First-principles data

Formula & System & Method & Remark & Result \\
\hline
bare Co(0001) & C atom (bonded to H and 2 C, and to Co of the surface; one of 2 alike) of intact adsorbed pyrrole, coverage 1.19 per nm² & r2SCAN on r2SCAN+rVV10 geometries & - & Bader charge of C (ground state) -0.11 e; Bader charge of C (with the core hole, counting its charge) -1.20 e; adsorbate's gain of Bader electrons with the core hole (which overstates the charge transfer) 0.83 \\
amorphous HfO$_2$ with 6.7 OH groups/nm² & C atom (bonded to 3 H and Al; C-Al 1.95 Å) of intact adsorbed AlMe2Cl, adsorbate coverage of 0.84 per nm² & r2SCAN on r2SCAN+rVV10 geometries & one small patch, and a learned potential made the glass & Bader charge of C (ground state) -0.71 e; Bader charge of C (with the core hole, counting its charge) -1.35 e; adsorbate's gain of Bader electrons with the core hole (which overstates the charge transfer) 0.07 \\
4H-SiC(0001) surface with one OH bonded to each topmost Si atom & surface C atom (bonded to 4 Si; 2.3 Å below the surface's top heavy atom; one of 12 alike) & r2SCAN on r2SCAN+rVV10 geometries & an idealized termination & Bader charge of C (ground state) -2.76 e; Bader charge of C (with the core hole, counting its charge) -2.37 e \\
Ir(111)-(2×2)-O (θ = 1/4, fcc sites) & C atom (in C6H19N3Si; bonded to 3 H and N; one of 6 alike) of reacted SiH(NMe2)3 (rearranged), adsorbate coverage of 0.98 per nm² & r2SCAN on r2SCAN+rVV10 geometries & other products may be lower & Bader charge of C (ground state) 0.25 e; Bader charge of C (with the core hole, counting its charge) -0.80 e; adsorbate's gain of Bader electrons with the core hole (which overstates the charge transfer) 0.43; range of the initial-state C 1s shifts over the like atoms (highest less lowest) 0.77 eV \\
clean CoSi$_2$(111) surface with Si–Co–Si trilayer termination & C atom (bonded to O and 2 C, and to Si of the surface) of intact adsorbed acetone, adsorbate coverage of 0.91 per nm² & r2SCAN on r2SCAN+rVV10 geometries & a bond of the surface opens & Bader charge of C (ground state) -0.14 e; Bader charge of C (with the core hole, counting its charge) -0.83 e; adsorbate's gain of Bader electrons with the core hole (which overstates the charge transfer) 0.49 \\
uncovered (110) face of tungsten & C atom (in C5H15N2Si; bonded to 3 H and N; one of 4 alike) of reacted SiMe2(NMe2)2 (split into C5H15N2Si (on W) and CH3 (on W)), adsorbate coverage of 0.88 per nm² & r2SCAN on r2SCAN+rVV10 geometries & other products may be lower & Bader charge of C (ground state) 0.35 e; range of the initial-state C 1s shifts over the like atoms (highest less lowest) 0.65 eV \\
uncovered (0001) face of ruthenium & C atom (in C10H10ClHf; bonded to H, 2 C and Hf, and to Ru of the surface; one of 2 alike) of reacted HfCp2Cl2 (split into C10H10ClHf (on Ru) and Cl (on Ru)), adsorbate coverage of 0.99 per nm² & r2SCAN on r2SCAN+rVV10 geometries & other products may be lower & Bader charge of C (ground state) -0.33 e; Bader charge of C (with the core hole, counting its charge) -1.27 e; adsorbate's gain of Bader electrons with the core hole (which overstates the charge transfer) 0.73; range of the initial-state C 1s shifts over the like atoms (highest less lowest) 0.25 eV \\
clean RuAl(110) slab & C atom (in C2H5O; bonded to 2 H, O and C) of reacted Si(OEt)4 (split into C6H15O3Si (on Al and Ru) and C2H5O (on Al and Ru)), adsorbate coverage of 1.00 per nm² & r2SCAN on r2SCAN+rVV10 geometries & other products may be lower & Bader charge of C (ground state) 0.52 e; Bader charge of C (with the core hole, counting its charge) -0.59 e; adsorbate's gain of Bader electrons with the core hole (which overstates the charge transfer) 0.53 \\
low-cristobalite SiO$_2$ (101) facet terminated by single silanols at 4.9/nm² & C atom (in C4H12NOSi; bonded to 3 H and O) of the adsorbed product of the step O-SiMe2(NMe2)* + N2O → O-SiMe(NMe2)(OMe)* + N2 (earlier: SiMe2(NMe2)2 binds at O-H and loses NMe2 as HNMe2), adsorbate coverage of 0.61 per nm² & r2SCAN on r2SCAN+rVV10 geometries & the product may have lower forms & Bader charge of C (ground state) 0.47 e; Bader charge of C (with the core hole, counting its charge) -0.57 e; adsorbate's gain of Bader electrons with the core hole (which overstates the charge transfer) 0.07 \\
hydroxylated monoclinic ZrO2(-111), with 4.5 bridging OH per nm² & C atom (in C4H9S; bonded to 3 H and C) of reacted BuSH (split into C4H9S (on Zr) and H (on O)), coverage 0.75 per nm² & r2SCAN on r2SCAN+rVV10 geometries & other products may be lower & Bader charge of C (ground state) 0.00 e; Bader charge of C (with the core hole, counting its charge) -1.10 e; adsorbate's gain of Bader electrons with the core hole (which overstates the charge transfer) 0.09 \\
gaseous (2,4-dimethylpentadienyl)(ethylcyclopentadienyl)ruthenium (Ru(EtCp)(dmpd)) & C atom (bonded to 3 H and C; C-C 1.52 Å), molecule in isolation & r2SCAN on r2SCAN+rVV10 geometries & - & Bader charge of C (ground state) 0.06 e; Bader charge of C (with the core hole, counting its charge) -1.11 e \\
β-Si3N4(0001) with 6.0 NH2 and 6.0 NH per nm² & C atom (in C8H10O2Ru; bonded to 3 H and C; one of 2 alike) of the adsorbed product of the step Ru(dmbd)(CO)3 → Ru(dmbd)(CO)2* + CO (dmbd = 2,3-dimethylbutadiene), coverage 0.67 per nm² & r2SCAN on r2SCAN+rVV10 geometries & the product may have lower forms & Bader charge of C (ground state) 0.03 e; Bader charge of C (with the core hole, counting its charge) -1.10 e; adsorbate's gain of Bader electrons with the core hole (which overstates the charge transfer) 0.10; range of the initial-state C 1s shifts over the like atoms (highest less lowest) 0.11 eV \\
clean TiN(100) slab & C atom (bonded to 2 H and 2 C; one of 2 alike) of intact adsorbed 3-hexyne, adsorbate coverage of 0.86 per nm² & r2SCAN on r2SCAN+rVV10 geometries & a bond of the surface opens & Bader charge of C (ground state) 0.01 e \\
uncovered (111) face of copper & C atom (bonded to H, N and C; one of 2 alike) of intact adsorbed pyridine, adsorbate coverage of 1.14 per nm² & r2SCAN on r2SCAN+rVV10 geometries & - & Bader charge of C (ground state) 0.49 e; Bader charge of C (with the core hole, counting its charge) -0.76 e; adsorbate's gain of Bader electrons with the core hole (which overstates the charge transfer) 0.86 \\
TaN(100) (cubic, clean, distorted) & C atom (in C5H7O; bonded to O and 2 C) of reacted acetylacetone (enol) (split into C5H7O (on Ta) and OH (on Ta)), adsorbate coverage of 0.65 per nm² & r2SCAN on r2SCAN+rVV10 geometries & the thin slab distorts; the surface is metastable, as it has a lower form; other products may be lower & Bader charge of C (ground state) 0.64 e; Bader charge of C (with the core hole, counting its charge) -0.48 e; adsorbate's gain of Bader electrons with the core hole (which overstates the charge transfer) 1.06 \\
bare Si(100) in the p(2×2) buckled-dimer reconstruction & C atom (bonded to 3 H and N; C-N 1.48 Å; one of 5 alike) of intact adsorbed HfCp(NMe2)3, adsorbate coverage of 0.85 per nm² & r2SCAN on r2SCAN+rVV10 geometries & partly dissociated, with a bond stretched by over 18% & Bader charge of C (ground state) 0.32 e; Bader charge of C (with the core hole, counting its charge) -0.79 e; adsorbate's gain of Bader electrons with the core hole (which overstates the charge transfer) 0.17; range of the initial-state C 1s shifts over the like atoms (highest less lowest) 0.36 eV \\